Calculations on the C-C pair (C_Si–C_N) in beta-Si3N4 (#176) (charge state -3, at the N site coordinated by 3 Si at 1.73–1.74 Å) with r²SCAN (remark: such values missed their lab check) yield an initial-state N 1s core-level shift ΔEB with respect to the perfect crystal for the atom at 1.8 Å from the defect centre of -0.78 eV, an initial-state N 1s core-level shift ΔEB with respect to the perfect crystal for the atom at 2.5 Å from the defect centre of -3.77 eV, an initial-state N 1s core-level shift ΔEB with respect to the perfect crystal for the atom at 2.7 Å from the defect centre of -2.91 eV, an initial-state N 1s core-level shift ΔEB with respect to the perfect crystal for the atom at 2.9 Å from the defect centre of -1.58 eV, an initial-state N 1s core-level shift ΔEB with respect to the perfect crystal for the atom at 3.1 Å from the defect centre of -1.10 eV and an initial-state N 1s core-level shift ΔEB with respect to the perfect crystal for the atom at 3.3 Å from the defect centre of -1.59 eV.